Simulation summary

Task: estimate the DFT-r2SCAN result for Ni6Pt2Fe (001) (C2/m) (7.2 Å film).
Answer: net magnetic moment 1.0 μB/atom

Q: What does r2SCAN+SOC give for the neutral Au vacancy in Ga6AuY (P4/mmm) (32-atom cell, from the pure elements)?
A: The formation energy is 0.9 eV.

Task: estimate the r2SCAN+SOC result for the (001) surface of Ti6AuGa5 (Immm) (11.8 Å film).
Answer: density of states within about 0.2 eV of the Fermi level 0.828 states/eV per atom

Q: What does DFT-PBEsol give for a substitutional Sb impurity at the Si site (site 5 of 10) in Si5C (Cm) (5% Sb)?
A: The density of states within about 0.4 eV of the Fermi level is 0.108 states/eV per atom.

Task: estimate the GAM result for a substitutional Au impurity at the Pt site in ZnPt2MgBa (I-4m2) (1 in 10) (remark: doubtful: it includes the strain energy of another functional's geometry).
Answer: substitution energy 0.4 eV

Q: What does TASK give for a nanosheet of AsSeCl?
A: The ionization energy is 6.0 eV.

Q: What does DFT-HSE06 give for the (010) surface of InGaAl3Sb5 (Cm) (4.4 Å film)?
A: The ionization energy is 5.4 eV.

Q: What does DFT-PBEsol give for Ni2CoRu3Fe (Amm2) (remark: doubtful)?
A: The volume is 12 Å³/atom.

Q: What does DFT-r2SCAN give for the neutral I vacancy (next to 1 Ga, 3 In and 2 Na) in GaIn2NaI4 (P2/m) (32-atom cell, from the pure elements)?
A: The formation energy is 2.8 eV.

Q: What does DFT-PBEsol give for AgTeCl3F3 (Fmm2) (remark: doubtful: the cell and its end members may not have kept one structure)?
A: The energy of mixing from AgTeF6 and AgTeCl6 in the Fm-3m structure is 3.326 meV/atom.

Q: What does DFT-PBEsol give for KHO (010) (P21/c) (5.9 Å film)?
A: The electron affinity is 0.9 eV.

Q: What does DFT-PBEsol give for In3Al3PAs5 (Pm)?
A: The calculated widest gap near the Fermi level is 0.596 eV and the calculated gap between filled and empty levels is 0.596 eV.

Task: estimate the DFT-PBEsol result for a (11-20) film of LaIrAs2 (about 10 Å thick (on the ordered crystal's own axes), with Ce for the outermost La).
Answer: mean distance to the nearest neighbour 2.580 Å, height between the outermost atoms 8.398 Å and distance from a replaced site to the nearest atom of the rest of the film 2.896 Å

Task: estimate the rev-vdW-DF2 result for the (100) surface of CaAg2GeS4 (I222) (16.9 Å film) (remark: doubtful: it includes the strain energy of another functional's geometry).
Answer: surface energy 0.4 J/m2

Q: What does r2SCAN+SOC give for a neutral Al antisite on the Zr site (14-fold site) in AlZr3C (Cmcm) (30-atom cell, from the pure elements) (remark: doubtful: it includes the strain energy of another functional's geometry)?
A: The formation energy is 1.6 eV.

Q: What does DFT-PBEsol give for Nb2Ni2GeSi (Pmc21)?
A: The volume is 14 Å³/atom.